[r2SCAN-D4//ωB97X-D3(BJ)] the gas-phase dissociation APTES → CH3CH2OSi(OCH2CH3)CH2CH2CH2NH2 + OEt, parent molecule: (3-aminopropyl)triethoxysilane (remark: not checked against measurements; a structure keeps a stray imaginary mode): bond dissociation energy (BDE) at 0 K = 4.75 eV
[B2GP-PLYP-D3(BJ)//ωB97X-D3(BJ)] gas-phase dissociation MeSH → SMe + H, parent molecule: methanethiol (remark: not checked against measurements): bond dissociation energy (BDE) at 0 K = 3.55 eV
[ωB97M-V//ωB97X-D3(BJ)] gas-phase dissociation InBr3(thf) → InBr3 + THF, thf: tetrahydrofuran (remark: not checked against measurements): bond dissociation energy (BDE) at 0 K = 1.12 eV
[CCSD(T)//ωB97X-D3(BJ)] the gas-phase dissociation ZrHCl2 → ZrCl2 + H (remark: not checked against measurements): bond dissociation energy (BDE) at 0 K = 3.11 eV
[r2SCAN-D4//ωB97X-D3(BJ)] the gas-phase dissociation MoF2(OH) → MoF2 + OH (remark: not checked against measurements): bond dissociation energy (BDE) at 0 K = 4.40 eV
[PBE0-D3(BJ)//ωB97X-D3(BJ)] the gas-phase dissociation CrO2Cl(NH2) → CrO2(NH2) + Cl (remark: not checked against measurements; the double hybrid and the other functionals disagree): bond dissociation energy (BDE) at 0 K = 3.02 eV
[B2GP-PLYP-D3(BJ)//ωB97X-D3(BJ)] reaction SnCl₂(OH)₂(g) → SnCl(OH)₂(g) + Cl(g) (remark: not checked against measurements): bond dissociation energy (BDE) at 0 K = 3.60 eV
[B2GP-PLYP-D3(BJ)//ωB97X-D3(BJ)] gas-phase dissociation RhCp(thf) → RhCp + THF, thf: tetrahydrofuran (remark: not checked against measurements): bond dissociation energy (BDE) at 0 K = 0.85 eV